| Formula | Case | Functional | Result |
|---|---|---|---|
| gaseous ZrBr3⁺ | singlet, cation of: zirconium tribromide | ωB97X-D3(BJ) | central atom–ligand distance d(Zr–Br) 2.390 Å; minimum bond angle θ(Br–Zr–Br) 110 deg; θ_max(Br–Zr–Br) 111 deg |
| gaseous ZrBr4 | - | PBE0-D3(BJ) | Zr–Br(ligand) bond length at the Zr centre 2.462 Å; q(Zr) from IAO population analysis, central atom 1.09 e; Q_Bader(Zr), central atom 2.21 e |